First-principles data

| crystal | system | method | length of the shortest ruthenium–ruthenium bond [angstrom] | longest Ru–Ru bond length [angstrom] | length of the Ru-F bond to the adsorbed species [angstrom] |
|---|---|---|---|---|---|
| bare Ru(0001) | surface Ru atom (bonded to 9 Ru, and to F of the adsorbate; level with the adsorbate-free surface's top heavy atom; one of 4 alike) beside intact adsorbed WF6, coverage 0.99 per nm² | r2SCAN+rVV10 | 2.59 | 2.74 | 2.25 |